Calculated properties

When Hf<sub>5</sub>In in P4/mmm, no. 123 (in the Nb<sub>5</sub>In lattice) is calculated with rev-vdW-DF2, the calculated band gap is 0.0 eV.